Relaxed structures from a DFT study of an adlayer of TiCp on Si/Ti-terminated C54-TiSi2(131) (axes a < b < c)

They can include metastable forms and reference structures, such as a clean host or a free molecule. Learned potentials proposed many of the starting structures, and made any amorphous part.

A slab (C30H30Si80Ti46, net moment 0.7 μB), relaxed in rev-vdW-DF2 with the first 60 atoms held:
186
Lattice="15.1954 0 0 -5.8496 12.1247 0 0 0 27.5" pbc="T T F"
Si 11.738 0.119 6.04
Si 14.413 0.924 6
Ti 1.853 1.734 6.02
Si 4.489 2.544 6.04
Si 7.165 3.349 6
Ti 9.801 4.159 6.02
Si 12.437 4.969 6.04
Si -0.084 5.774 6
Ti 2.553 6.584 6.02
Si 5.189 7.394 6.04
Si 7.864 8.199 6
Ti 10.5 9.009 6.02
Si -2.059 9.819 6.04
Si 0.616 10.623 6
Ti 3.252 11.434 6.02
Si 3.791 0.17 6.575
Ti 6.427 0.98 6.595
Si 9.063 1.79 6.615
Si 11.738 2.595 6.575
Ti -0.821 3.405 6.595
Si 1.815 4.215 6.615
Si 4.49 5.019 6.575
Ti 7.126 5.83 6.595
Si 9.763 6.64 6.615
Si -2.758 7.444 6.575
Ti -0.122 8.255 6.595
Si 2.514 9.065 6.615
Si 5.189 9.869 6.575
Ti 7.826 10.679 6.595
Si -4.734 11.49 6.615
Si 10.264 0.332 8.302
Ti 12.9 1.142 8.322
Si 0.341 1.952 8.342
Si 3.016 2.757 8.302
Ti 5.652 3.567 8.322
Si 8.288 4.377 8.342
Si 10.963 5.181 8.302
Ti -1.596 5.992 8.322
Si 1.04 6.802 8.342
Si 3.715 7.606 8.302
Ti 6.351 8.417 8.322
Si 8.988 9.227 8.342
Si -3.533 10.031 8.302
Ti -0.897 10.842 8.322
Si 1.74 11.652 8.342
Ti 2.279 0.388 8.898
Si 4.915 1.198 8.918
Si 7.59 2.002 8.878
Ti 10.226 2.812 8.898
Si 12.862 3.623 8.918
Si 0.342 4.427 8.878
Ti 2.978 5.237 8.898
Si 5.614 6.048 8.918
Si 8.289 6.852 8.878
Ti 10.925 7.662 8.898
Si -1.634 8.473 8.918
Si 1.041 9.277 8.878
Ti 3.677 10.087 8.898
Si 6.313 10.898 8.918
Si 8.988 11.702 8.878
Si 14.041 2.161 10.557
Ti 1.512 2.966 10.614
Si 6.792 4.563 10.618
Si -0.448 7.005 10.607
Si 4.838 8.632 10.637
Si 7.499 9.437 10.6
Si -2.416 11.029 10.643
Si 0.257 11.851 10.624
Ti 8.716 0.566 10.722
Si 11.372 1.373 10.668
Si 4.114 3.774 10.7
Ti 9.41 5.423 10.699
Si 12.066 6.227 10.662
Ti 2.173 7.824 10.694
Ti 10.114 10.256 10.685
Si 3.426 1.37 11.115
Si 0.731 0.608 11.209
Si 11.361 3.883 11.203
Si 4.163 6.263 11.201
Ti 6.778 7.064 11.201
Si -3.114 8.697 11.222
Ti -0.467 9.476 11.248
Si 4.842 11.135 11.161
Ti 7.49 11.922 11.196
Ti 6.075 2.195 11.325
Si 8.681 3.047 11.316
Ti -1.207 4.652 11.282
Si 1.425 5.455 11.276
Si 9.368 7.907 11.271
Si 2.145 10.311 11.262
Si 0.033 3.021 12.684
Ti 12.541 2.365 12.842
Si 3.497 8.845 12.841
Ti 5.975 9.623 12.847
Ti 5.278 4.725 12.912
Si 10.703 6.446 12.914
Ti -1.933 7.177 12.886
Si -3.747 11.234 12.864
Ti -1.254 12.037 12.879
Si 10.038 1.597 12.974
Si 2.579 4.05 13.044
Si 7.186 0.665 13.139
Si 7.819 5.648 13.062
Si 0.625 8.032 13.088
Si 8.48 10.478 13.085
Si 4.224 2.398 13.244
Ti 1.839 1.564 13.413
Si 6.058 12.066 13.387
Ti 9.843 4.109 13.534
Si 12.382 4.813 13.525
Si 0.121 5.659 13.489
Ti 2.663 6.548 13.474
Si 5.344 7.183 13.483
Ti 10.547 8.925 13.529
Si -1.933 9.611 13.512
Ti 3.386 11.328 13.503
Si 7.361 3.317 13.588
Si 7.852 8.105 13.575
Si 0.613 10.494 13.747
Si 14.4 0.911 13.798
Ti -0.93 3.752 14.837
Ti 5.795 1.96 15.007
Ti 9.328 6.62 15.048
Ti 2.261 8.977 15.034
Ti -5.108 11.352 14.983
Ti 8.707 1.619 15.185
H 3.768 10.716 15.382
H 2.704 5.901 15.502
H 10.626 8.336 15.495
H 10.016 3.619 15.55
H 3.017 3.227 15.711
C 3.526 11.75 15.845
H 11.443 0.527 15.939
C 2.51 6.917 15.932
C 10.335 9.372 15.92
H 7.459 4.53 16.016
C 9.703 4.64 15.957
H 0.263 6.996 16.058
H 8.082 9.402 16.057
C 3.907 2.855 16.217
C 10.425 0.5 16.325
H 5.158 4.7 16.361
C 8.368 5.003 16.373
C 1.224 7.398 16.373
C 9.038 9.813 16.375
H -2.807 10.114 16.449
H 3.465 0.68 16.52
H 1.078 2.146 16.543
H 11.678 5.571 16.507
H 4.579 7.62 16.459
C 5.033 3.639 16.573
C 10.602 5.535 16.644
C 3.503 7.721 16.59
C -3.884 10.193 16.59
H 1.406 11.509 16.561
H 13.685 1.379 16.685
C 4.132 1.526 16.668
C 0.222 2.805 16.677
C 2.359 12.026 16.652
C -1.14 2.396 16.776
C 0.266 4.216 16.838
H 1.161 4.83 16.843
C 13.269 3.548 17.006
C -1.063 4.676 17.041
H 12.189 3.56 17.117
C 5.956 2.799 17.247
H -1.362 5.711 17.195
C 8.455 6.132 17.221
C 1.433 8.516 17.212
C 9.225 10.938 17.21
C 9.884 1.323 17.331
C 5.398 1.491 17.305
C 2.84 8.713 17.343
C -4.572 11.177 17.339
C 9.83 6.451 17.392
C 8.534 0.953 17.541
H 7.614 6.675 17.648
H 6.895 3.124 17.68
H 0.657 9.127 17.667
H 8.435 11.522 17.677
H 5.84 0.618 17.776
H 10.406 2.126 17.851
H 3.319 9.514 17.903
H -4.118 11.975 17.924
H 10.219 7.292 17.963
H 7.877 1.398 18.28

A slab (C30H30Si80Ti46), relaxed in rev-vdW-DF2 with the first 60 atoms held:
186
Lattice="15.1954 0 0 -5.8496 12.1247 0 0 0 27.5" pbc="T T F"
Si 11.738 0.119 6.04
Si 14.413 0.924 6
Ti 1.853 1.734 6.02
Si 4.489 2.544 6.04
Si 7.165 3.349 6
Ti 9.801 4.159 6.02
Si 12.437 4.969 6.04
Si -0.084 5.774 6
Ti 2.553 6.584 6.02
Si 5.189 7.394 6.04
Si 7.864 8.199 6
Ti 10.5 9.009 6.02
Si -2.059 9.819 6.04
Si 0.616 10.623 6
Ti 3.252 11.434 6.02
Si 3.791 0.17 6.575
Ti 6.427 0.98 6.595
Si 9.063 1.79 6.615
Si 11.738 2.595 6.575
Ti -0.821 3.405 6.595
Si 1.815 4.215 6.615
Si 4.49 5.019 6.575
Ti 7.126 5.83 6.595
Si 9.763 6.64 6.615
Si -2.758 7.444 6.575
Ti -0.122 8.255 6.595
Si 2.514 9.065 6.615
Si 5.189 9.869 6.575
Ti 7.826 10.679 6.595
Si -4.734 11.49 6.615
Si 10.264 0.332 8.302
Ti 12.9 1.142 8.322
Si 0.341 1.952 8.342
Si 3.016 2.757 8.302
Ti 5.652 3.567 8.322
Si 8.288 4.377 8.342
Si 10.963 5.181 8.302
Ti -1.596 5.992 8.322
Si 1.04 6.802 8.342
Si 3.715 7.606 8.302
Ti 6.351 8.417 8.322
Si 8.988 9.227 8.342
Si -3.533 10.031 8.302
Ti -0.897 10.842 8.322
Si 1.74 11.652 8.342
Ti 2.279 0.388 8.898
Si 4.915 1.198 8.918
Si 7.59 2.002 8.878
Ti 10.226 2.812 8.898
Si 12.862 3.623 8.918
Si 0.342 4.427 8.878
Ti 2.978 5.237 8.898
Si 5.614 6.048 8.918
Si 8.289 6.852 8.878
Ti 10.925 7.662 8.898
Si -1.634 8.473 8.918
Si 1.041 9.277 8.878
Ti 3.677 10.087 8.898
Si 6.313 10.898 8.918
Si 8.988 11.702 8.878
Si 14.022 2.147 10.539
Ti 1.51 2.969 10.604
Si 6.802 4.57 10.631
Si -0.425 7.015 10.591
Si 4.832 8.624 10.645
Si 7.511 9.431 10.592
Si -2.412 11.043 10.649
Si 0.261 11.863 10.633
Ti 8.717 0.566 10.734
Si 11.377 1.377 10.662
Si 4.139 3.784 10.684
Ti 9.422 5.418 10.7
Si 12.064 6.236 10.651
Ti 2.169 7.824 10.71
Ti 10.114 10.262 10.678
Si 3.422 1.39 11.123
Ti -1.209 4.67 11.134
Si 0.713 0.614 11.198
Si 11.392 3.867 11.186
Si 4.145 6.257 11.236
Ti 6.785 7.064 11.223
Si -3.12 8.713 11.196
Si 4.845 11.134 11.164
Ti 7.487 11.919 11.197
Si 8.692 3.049 11.331
Si 1.446 5.44 11.321
Si 9.383 7.902 11.297
Ti -0.463 9.482 11.252
Si 2.146 10.309 11.277
Ti 6.069 2.209 11.355
Si -0.052 3.089 12.601
Ti -1.946 7.206 12.838
Ti 6.005 9.62 12.84
Ti 12.563 2.371 12.865
Ti 5.294 4.742 12.937
Si 10.776 6.432 12.893
Si 3.52 8.841 12.879
Si -3.782 11.253 12.869
Ti -1.262 12.066 12.884
Si 10.06 1.598 12.983
Si 7.882 5.659 13.07
Si 0.587 7.987 13.098
Si 8.537 10.511 13.096
Si 7.198 0.668 13.154
Si 4.176 2.439 13.258
Si 2.438 4.046 13.297
Ti 1.787 1.593 13.378
Si 6.045 12.059 13.379
Ti 9.924 4.115 13.538
Si 12.661 4.776 13.533
Si -0.125 5.501 13.538
Ti 2.644 6.543 13.517
Si 5.346 7.197 13.498
Ti 10.578 8.936 13.519
Si -1.942 9.642 13.484
Ti 3.393 11.332 13.521
Si 7.401 3.346 13.615
Si 7.883 8.118 13.614
Si 0.598 10.495 13.747
Si 14.385 0.855 13.772
Ti 5.817 1.983 14.985
Ti -0.132 3.191 15.039
Ti 9.439 6.635 15.033
Ti 2.2 8.928 15.029
Ti -5.047 11.444 15.043
Ti 8.735 1.63 15.194
H 3.847 10.749 15.413
H 10.066 3.611 15.535
H 2.731 5.881 15.534
H 10.728 8.374 15.451
H 3.071 3.209 15.8
H 11.525 0.604 15.907
C 9.789 4.644 15.941
C 10.445 9.412 15.884
C 3.627 11.778 15.872
H 7.543 4.603 16.032
C 2.515 6.897 15.959
H 0.271 6.915 16.096
H 8.198 9.407 16.097
C 10.514 0.561 16.309
C 3.987 2.857 16.269
H 5.234 4.707 16.39
C 8.472 5.047 16.376
C 1.22 7.344 16.406
C 9.16 9.817 16.401
H -2.689 10.151 16.384
H 11.805 5.487 16.494
H 4.567 7.668 16.461
H 3.567 0.679 16.555
C 5.12 3.643 16.596
C 10.725 5.504 16.62
C 3.489 7.739 16.599
C -3.762 10.214 16.559
H 1.534 11.497 16.637
C 4.236 1.524 16.698
H 12.487 3.33 16.7
C 2.474 12.04 16.699
H -1.103 5.503 16.828
C 13.559 3.33 16.879
C -0.788 4.468 16.928
H 13.996 1.158 17.054
C -0.836 2.179 17.069
C 0.542 4.016 17.145
C 0.516 2.597 17.233
C 6.07 2.802 17.229
H 1.423 4.647 17.237
C 8.605 6.174 17.22
C 1.401 8.48 17.227
C 9.978 1.39 17.314
C 5.521 1.491 17.295
C 2.802 8.721 17.345
C 9.363 10.895 17.289
H 1.376 1.962 17.417
C 9.994 6.449 17.372
C -4.434 11.147 17.381
C 8.641 0.991 17.561
H 7.021 3.13 17.635
H 5.981 0.617 17.746
H 7.789 6.744 17.66
H 0.609 9.074 17.68
H 10.493 2.212 17.809
H 8.582 11.429 17.824
H 10.418 7.276 17.939
H 3.26 9.54 17.895
H -3.965 11.911 17.999
H 7.989 1.432 18.308

A slab (C35H35Si80Ti47), relaxed in rev-vdW-DF2 with the first 60 atoms held:
197
Lattice="15.1954 0 0 -5.8496 12.1247 0 0 0 27.5" pbc="T T F"
Si 11.738 0.119 6.04
Si 14.413 0.924 6
Ti 1.853 1.734 6.02
Si 4.489 2.544 6.04
Si 7.165 3.349 6
Ti 9.801 4.159 6.02
Si 12.437 4.969 6.04
Si -0.084 5.774 6
Ti 2.553 6.584 6.02
Si 5.189 7.394 6.04
Si 7.864 8.199 6
Ti 10.5 9.009 6.02
Si -2.059 9.819 6.04
Si 0.616 10.623 6
Ti 3.252 11.434 6.02
Si 3.791 0.17 6.575
Ti 6.427 0.98 6.595
Si 9.063 1.79 6.615
Si 11.738 2.595 6.575
Ti -0.821 3.405 6.595
Si 1.815 4.215 6.615
Si 4.49 5.019 6.575
Ti 7.126 5.83 6.595
Si 9.763 6.64 6.615
Si -2.758 7.444 6.575
Ti -0.122 8.255 6.595
Si 2.514 9.065 6.615
Si 5.189 9.869 6.575
Ti 7.826 10.679 6.595
Si -4.734 11.49 6.615
Si 10.264 0.332 8.302
Ti 12.9 1.142 8.322
Si 0.341 1.952 8.342
Si 3.016 2.757 8.302
Ti 5.652 3.567 8.322
Si 8.288 4.377 8.342
Si 10.963 5.181 8.302
Ti -1.596 5.992 8.322
Si 1.04 6.802 8.342
Si 3.715 7.606 8.302
Ti 6.351 8.417 8.322
Si 8.988 9.227 8.342
Si -3.533 10.031 8.302
Ti -0.897 10.842 8.322
Si 1.74 11.652 8.342
Ti 2.279 0.388 8.898
Si 4.915 1.198 8.918
Si 7.59 2.002 8.878
Ti 10.226 2.812 8.898
Si 12.862 3.623 8.918
Si 0.342 4.427 8.878
Ti 2.978 5.237 8.898
Si 5.614 6.048 8.918
Si 8.289 6.852 8.878
Ti 10.925 7.662 8.898
Si -1.634 8.473 8.918
Si 1.041 9.277 8.878
Ti 3.677 10.087 8.898
Si 6.313 10.898 8.918
Si 8.988 11.702 8.878
Si 11.37 1.357 10.639
Si 14.067 2.153 10.576
Si 4.127 3.763 10.647
Si 6.809 4.571 10.588
Si -0.437 7.009 10.633
Si 4.803 8.623 10.644
Si 7.507 9.43 10.577
Si 0.276 11.85 10.621
Ti 8.722 0.575 10.705
Ti 1.475 2.969 10.679
Ti 9.419 5.429 10.684
Si 12.08 6.225 10.674
Ti 2.163 7.834 10.706
Ti 10.12 10.26 10.699
Si -2.403 11.05 10.656
Si 4.815 11.129 11.149
Si 3.437 1.4 11.182
Ti 6.088 2.202 11.238
Si 11.37 3.865 11.165
Ti -1.18 4.63 11.222
Si 4.122 6.263 11.176
Ti 6.772 7.063 11.17
Si -3.107 8.685 11.202
Ti 7.484 11.915 11.164
Si 0.752 0.61 11.273
Si 8.693 3.058 11.287
Si 1.462 5.448 11.293
Si 9.386 7.9 11.267
Ti -0.461 9.483 11.265
Si 2.15 10.316 11.297
Ti 12.54 2.346 12.804
Ti 5.286 4.752 12.834
Ti 5.959 9.626 12.796
Si 9.999 1.628 12.941
Ti -1.215 12.038 12.909
Si -0.127 3.106 13.022
Si 2.741 4.019 13.019
Si 7.794 5.605 13.011
Si 10.669 6.464 12.975
Ti -1.944 7.188 12.995
Si 3.418 8.878 12.971
Si 8.47 10.445 13.016
Si -3.796 11.31 13
Si 7.165 0.79 13.157
Si 0.603 8.039 13.19
Si 6.012 12.068 13.307
Si 4.533 2.383 13.371
Si 12.426 4.755 13.381
Si -0.018 5.512 13.424
Si 5.3 7.205 13.353
Si -2.055 9.661 13.388
Ti 1.906 1.655 13.541
Si 7.192 3.211 13.546
Ti 9.832 4.126 13.544
Si 7.793 8.072 13.505
Ti 10.499 8.952 13.549
Si 14.365 0.772 13.552
Ti 2.661 6.492 13.591
Si 0.708 10.429 13.585
Ti 3.376 11.383 13.553
H -2.91 7.079 14.967
Ti 1.207 4.069 15.106
Ti 9.146 6.592 15.055
Ti -5.313 11.355 15.066
Ti 8.713 1.744 15.232
Ti 2.042 8.964 15.231
H 4.338 11.099 15.392
H 9.693 3.612 15.549
H 3.534 6.207 15.55
Ti 0.125 6.857 15.513
H 10.297 8.328 15.53
H 2.123 1.127 15.593
Ti 0.81 11.946 15.611
H 11.779 1.184 15.711
H 4.472 1.867 15.724
C -2.122 7.037 15.742
H 7.047 4.588 15.78
H 5.126 8.424 15.813
H 7.692 9.447 15.761
H -2.156 11.435 15.766
C 4.03 12.091 15.814
H -0.532 1.72 15.981
C 1.697 2.091 16.007
C 9.303 4.593 15.982
C 3.24 7.207 15.959
C 9.943 9.341 15.954
H -1.658 9.192 16.066
C 10.805 1.012 16.168
H -1.996 4.846 16.201
C 7.942 5.012 16.233
C 8.603 9.819 16.224
C 4.145 8.276 16.264
C 4.853 1.108 16.392
C 0.315 2.28 16.377
C -1.59 8.172 16.424
C -1.389 11.873 16.4
C -1.751 5.869 16.48
C 8.71 0.113 16.669
C 2.446 3.06 16.774
H 3.52 3.214 16.754
C 10.148 5.413 16.808
C 2.056 7.395 16.781
C -4.372 10.109 16.798
H 11.229 5.354 16.862
H -3.302 9.972 16.881
H 2.264 11.306 16.897
C 7.982 6.128 17.102
H 1.449 6.505 17.077
C 8.694 10.915 17.113
C 10.239 1.764 17.212
C 3.55 9.099 17.237
C 5.875 1.298 17.347
C 0.228 3.359 17.269
H 7.12 6.71 17.425
C -0.598 11.206 17.383
C 8.968 1.246 17.532
C 1.538 3.853 17.513
C 9.339 6.37 17.455
C -5.134 11.095 17.46
H 7.858 11.527 17.45
H 6.355 2.247 17.571
C -0.995 6.293 17.596
C -0.901 7.709 17.561
C 2.272 8.591 17.56
H 10.681 2.654 17.66
H -0.698 3.726 17.698
H 3.999 10 17.652
H -0.674 10.171 17.681
C 6.104 0.045 17.974
H 9.7 7.181 18.085
H -4.735 11.878 18.103
H 1.813 4.656 18.193
H 8.308 1.651 18.293
H -0.362 8.307 18.288
H 1.596 9.019 18.296
H -0.552 5.665 18.365
H 0.98 11.966 18.759

A slab (C35H35Si80Ti47), relaxed in rev-vdW-DF2 with the first 60 atoms held:
197
Lattice="15.1954 0 0 -5.8496 12.1247 0 0 0 27.5" pbc="T T F"
Si 11.738 0.119 6.04
Si 14.413 0.924 6
Ti 1.853 1.734 6.02
Si 4.489 2.544 6.04
Si 7.165 3.349 6
Ti 9.801 4.159 6.02
Si 12.437 4.969 6.04
Si -0.084 5.774 6
Ti 2.553 6.584 6.02
Si 5.189 7.394 6.04
Si 7.864 8.199 6
Ti 10.5 9.009 6.02
Si -2.059 9.819 6.04
Si 0.616 10.623 6
Ti 3.252 11.434 6.02
Si 3.791 0.17 6.575
Ti 6.427 0.98 6.595
Si 9.063 1.79 6.615
Si 11.738 2.595 6.575
Ti -0.821 3.405 6.595
Si 1.815 4.215 6.615
Si 4.49 5.019 6.575
Ti 7.126 5.83 6.595
Si 9.763 6.64 6.615
Si -2.758 7.444 6.575
Ti -0.122 8.255 6.595
Si 2.514 9.065 6.615
Si 5.189 9.869 6.575
Ti 7.826 10.679 6.595
Si -4.734 11.49 6.615
Si 10.264 0.332 8.302
Ti 12.9 1.142 8.322
Si 0.341 1.952 8.342
Si 3.016 2.757 8.302
Ti 5.652 3.567 8.322
Si 8.288 4.377 8.342
Si 10.963 5.181 8.302
Ti -1.596 5.992 8.322
Si 1.04 6.802 8.342
Si 3.715 7.606 8.302
Ti 6.351 8.417 8.322
Si 8.988 9.227 8.342
Si -3.533 10.031 8.302
Ti -0.897 10.842 8.322
Si 1.74 11.652 8.342
Ti 2.279 0.388 8.898
Si 4.915 1.198 8.918
Si 7.59 2.002 8.878
Ti 10.226 2.812 8.898
Si 12.862 3.623 8.918
Si 0.342 4.427 8.878
Ti 2.978 5.237 8.898
Si 5.614 6.048 8.918
Si 8.289 6.852 8.878
Ti 10.925 7.662 8.898
Si -1.634 8.473 8.918
Si 1.041 9.277 8.878
Ti 3.677 10.087 8.898
Si 6.313 10.898 8.918
Si 8.988 11.702 8.878
Ti 8.764 0.563 10.616
Si 14.038 2.154 10.609
Si 4.102 3.782 10.647
Si 6.809 4.577 10.58
Si -0.433 7.019 10.631
Si 4.828 8.62 10.634
Si 7.517 9.439 10.595
Si -2.41 11.052 10.648
Si 0.25 11.844 10.566
Si 11.355 1.367 10.703
Ti 1.468 2.977 10.685
Ti 9.412 5.416 10.708
Si 12.079 6.222 10.677
Ti 2.167 7.838 10.708
Ti 10.126 10.248 10.691
Ti 6.043 2.227 11.148
Si 3.431 1.413 11.174
Si 11.374 3.861 11.215
Ti -1.171 4.644 11.231
Si 4.128 6.265 11.174
Ti 6.795 7.061 11.182
Si -3.1 8.688 11.209
Si 4.831 11.116 11.165
Si 0.726 0.608 11.283
Si 8.657 3.056 11.319
Si 1.455 5.461 11.306
Si 9.394 7.892 11.288
Ti -0.456 9.493 11.265
Si 2.15 10.324 11.252
Ti 7.453 11.911 11.263
Si 7.224 0.693 12.697
Ti 5.294 4.738 12.817
Ti 5.977 9.607 12.819
Si 9.913 1.592 12.911
Ti 12.519 2.336 12.904
Si 3.434 8.847 12.904
Si -3.785 11.291 12.917
Ti -1.238 12.051 12.878
Si 2.788 4.004 12.972
Si 7.792 5.547 13.048
Si 10.711 6.435 12.966
Ti -1.923 7.201 12.974
Si -0.106 3.154 13.051
Si 8.508 10.441 13.085
Si 0.638 8.123 13.206
Si 5.335 7.186 13.335
Si 12.48 4.759 13.431
Si -2.002 9.677 13.432
Si 14.48 0.813 13.536
Ti 1.927 1.651 13.504
Si 4.615 2.353 13.456
Si -0.002 5.56 13.475
Ti 3.316 11.343 13.471
Si 5.996 12.057 13.48
Si 7.067 3.001 13.601
Ti 9.837 4.073 13.605
Ti 2.682 6.496 13.592
Si 7.826 8.076 13.576
Ti 10.55 8.948 13.56
Si 0.647 10.55 13.673
Ti 9.213 6.542 15.025
Ti 1.336 4.14 15.085
H -2.794 6.96 15.139
Ti -5.168 11.433 15.058
Ti 7.175 0.508 15.173
Ti 2.217 9.124 15.187
Ti 10.468 0.927 15.285
H 2.137 1.102 15.456
H 3.678 6.324 15.494
Ti 0.232 6.967 15.538
H 9.466 3.505 15.617
H 10.611 8.423 15.582
H 5.269 8.565 15.723
C 1.857 2.129 15.89
H 7.026 4.683 15.907
C -2.02 7.035 15.916
C 3.388 7.332 15.886
H 13.371 0.744 15.953
C 9.272 4.549 15.999
H -1.637 9.223 16.025
H 8.07 9.363 16.041
C 10.323 9.457 15.979
H 4.29 0.577 16.172
H 3.881 3.046 16.207
C 4.291 8.41 16.176
H -0.355 1.983 16.277
H 12.253 3.168 16.316
C 7.962 5.068 16.304
C 8.988 9.837 16.387
C 12.465 0.956 16.51
C 0.596 2.451 16.508
C 2.832 3.009 16.483
H -1.725 4.896 16.54
C -1.5 8.241 16.461
C 5.287 0.591 16.602
H -2.892 10.351 16.624
C 11.87 2.227 16.704
H 5.803 2.777 16.711
H 11.291 5.218 16.74
C 10.214 5.343 16.74
C -1.528 5.951 16.708
C 2.206 7.517 16.71
C -3.971 10.333 16.693
C 6.077 1.741 16.878
H -0.137 10.542 16.902
H 1.629 6.61 17.021
C 0.189 11.574 16.985
C 8.117 6.209 17.126
H 5.969 11.033 17.108
C 5.783 12.105 17.114
C 3.693 9.233 17.154
C 9.084 10.954 17.247
C 7.316 1.311 17.413
C 10.676 2.037 17.449
C 0.79 3.536 17.385
C 2.169 3.89 17.364
C 9.506 6.38 17.391
C -4.738 11.26 17.429
H 7.314 6.854 17.479
C 2.431 8.708 17.495
C 1.443 12.017 17.479
C -0.713 7.916 17.581
H 4.124 10.144 17.554
C 10.528 0.652 17.7
H 8.117 1.965 17.734
C -0.726 6.505 17.733
H 8.256 11.496 17.692
H 10.015 2.826 17.794
H 2.641 4.686 17.938
H 2.228 11.374 17.853
H 0.013 3.994 17.988
H 9.952 7.184 17.975
H -4.342 12.088 18.015
H -0.194 8.618 18.224
H 1.748 9.142 18.219
H 9.735 0.202 18.287
H -0.201 5.958 18.513

A slab (C35H35Si80Ti47), relaxed in rev-vdW-DF2 with the first 60 atoms held:
197
Lattice="15.1954 0 0 -5.8496 12.1247 0 0 0 27.5" pbc="T T F"
Si 11.738 0.119 6.04
Si 14.413 0.924 6
Ti 1.853 1.734 6.02
Si 4.489 2.544 6.04
Si 7.165 3.349 6
Ti 9.801 4.159 6.02
Si 12.437 4.969 6.04
Si -0.084 5.774 6
Ti 2.553 6.584 6.02
Si 5.189 7.394 6.04
Si 7.864 8.199 6
Ti 10.5 9.009 6.02
Si -2.059 9.819 6.04
Si 0.616 10.623 6
Ti 3.252 11.434 6.02
Si 3.791 0.17 6.575
Ti 6.427 0.98 6.595
Si 9.063 1.79 6.615
Si 11.738 2.595 6.575
Ti -0.821 3.405 6.595
Si 1.815 4.215 6.615
Si 4.49 5.019 6.575
Ti 7.126 5.83 6.595
Si 9.763 6.64 6.615
Si -2.758 7.444 6.575
Ti -0.122 8.255 6.595
Si 2.514 9.065 6.615
Si 5.189 9.869 6.575
Ti 7.826 10.679 6.595
Si -4.734 11.49 6.615
Si 10.264 0.332 8.302
Ti 12.9 1.142 8.322
Si 0.341 1.952 8.342
Si 3.016 2.757 8.302
Ti 5.652 3.567 8.322
Si 8.288 4.377 8.342
Si 10.963 5.181 8.302
Ti -1.596 5.992 8.322
Si 1.04 6.802 8.342
Si 3.715 7.606 8.302
Ti 6.351 8.417 8.322
Si 8.988 9.227 8.342
Si -3.533 10.031 8.302
Ti -0.897 10.842 8.322
Si 1.74 11.652 8.342
Ti 2.279 0.388 8.898
Si 4.915 1.198 8.918
Si 7.59 2.002 8.878
Ti 10.226 2.812 8.898
Si 12.862 3.623 8.918
Si 0.342 4.427 8.878
Ti 2.978 5.237 8.898
Si 5.614 6.048 8.918
Si 8.289 6.852 8.878
Ti 10.925 7.662 8.898
Si -1.634 8.473 8.918
Si 1.041 9.277 8.878
Ti 3.677 10.087 8.898
Si 6.313 10.898 8.918
Si 8.988 11.702 8.878
Si 11.37 1.358 10.639
Si 14.067 2.154 10.575
Si 4.127 3.764 10.647
Si 6.81 4.571 10.588
Si -0.437 7.009 10.633
Si 4.803 8.623 10.644
Si 7.507 9.43 10.577
Si 0.276 11.851 10.621
Ti 8.722 0.576 10.705
Ti 1.475 2.97 10.679
Ti 9.419 5.43 10.684
Si 12.08 6.225 10.674
Ti 2.164 7.834 10.706
Ti 10.12 10.26 10.698
Si -2.403 11.05 10.656
Si 4.815 11.13 11.149
Si 3.436 1.4 11.182
Ti 6.088 2.203 11.238
Si 11.37 3.866 11.166
Ti -1.179 4.631 11.222
Si 4.122 6.263 11.176
Ti 6.772 7.064 11.171
Si -3.106 8.684 11.201
Ti 7.484 11.916 11.164
Si 0.752 0.61 11.272
Si 8.693 3.059 11.287
Si 1.462 5.448 11.294
Si 9.386 7.901 11.267
Ti -0.46 9.484 11.265
Si 2.15 10.317 11.297
Ti 12.54 2.347 12.804
Ti 5.286 4.752 12.834
Ti 5.96 9.627 12.796
Si 9.999 1.629 12.941
Ti -1.215 12.039 12.909
Si -0.128 3.107 13.022
Si 2.74 4.019 13.021
Si 7.795 5.605 13.012
Si 10.67 6.465 12.974
Ti -1.944 7.19 12.996
Si 3.418 8.879 12.972
Si 8.471 10.445 13.015
Si -3.797 11.311 13
Si 7.166 0.791 13.155
Si 0.604 8.04 13.19
Si 6.013 12.069 13.307
Si 4.531 2.383 13.37
Si 12.427 4.756 13.383
Si -0.018 5.512 13.425
Si 5.299 7.206 13.352
Si -2.056 9.664 13.385
Si 14.366 0.771 13.545
Ti 1.905 1.655 13.542
Si 7.192 3.212 13.548
Ti 9.832 4.127 13.545
Si 7.793 8.073 13.506
Ti 10.499 8.954 13.548
Ti 2.661 6.492 13.59
Si 0.708 10.43 13.587
Ti 3.376 11.384 13.553
H -2.91 7.094 14.962
Ti 1.206 4.066 15.109
Ti 9.147 6.594 15.054
Ti -5.313 11.36 15.067
Ti 8.714 1.744 15.232
Ti 2.042 8.963 15.232
H 4.336 11.097 15.392
H 3.533 6.206 15.549
Ti 0.125 6.859 15.512
H 10.301 8.331 15.528
H 2.089 1.115 15.593
H 9.693 3.615 15.551
Ti 0.81 11.953 15.609
H 11.78 1.18 15.709
H 4.482 1.89 15.722
C -2.121 7.051 15.736
H 7.048 4.59 15.781
H 5.126 8.422 15.811
H 7.696 9.448 15.764
H -2.162 11.462 15.765
C 4.031 12.089 15.814
H -0.569 1.734 15.959
C 1.664 2.082 16.007
C 9.303 4.596 15.984
C 3.239 7.205 15.959
C 9.948 9.345 15.952
H -1.647 9.205 16.057
C 10.807 1.009 16.167
H -2.005 4.861 16.198
C 7.942 5.015 16.233
C 8.607 9.82 16.225
C 4.146 8.274 16.264
C 4.86 1.128 16.389
C 0.28 2.284 16.365
C -1.585 8.185 16.417
C -1.391 11.895 16.397
C -1.756 5.882 16.477
C 8.71 0.113 16.67
C 2.415 3.04 16.787
H 3.49 3.182 16.779
C 10.148 5.417 16.809
C 2.056 7.394 16.782
C -4.366 10.112 16.795
H 11.229 5.359 16.864
H -3.296 9.976 16.875
H 2.262 11.308 16.897
C 7.981 6.132 17.101
H 1.449 6.504 17.078
C 8.699 10.915 17.115
C 10.243 1.762 17.212
C 3.551 9.098 17.237
C 5.882 1.312 17.344
C 0.195 3.36 17.26
H 7.119 6.714 17.423
C -0.606 11.224 17.381
C 8.971 1.246 17.532
C 1.508 3.84 17.519
C 9.338 6.375 17.455
C -5.128 11.097 17.46
H 7.864 11.526 17.456
H 6.367 2.258 17.568
C -1 6.305 17.594
C -0.9 7.721 17.556
C 2.273 8.59 17.561
H 10.687 2.651 17.658
H -0.731 3.734 17.683
H 4.001 9.998 17.652
H -0.689 10.189 17.682
C 6.102 0.058 17.972
H 9.698 7.188 18.084
H -4.728 11.879 18.103
H 1.783 4.638 18.204
H 8.314 1.652 18.295
H -0.359 8.318 18.283
H 1.599 9.019 18.298
H -0.562 5.676 18.364
H 0.977 11.975 18.758
